Computed values

At the r²SCAN level, Ac2MgGeO6 (P4/mmm, no. 123) shows an enthalpy of formation of -3.1 eV atom⁻¹.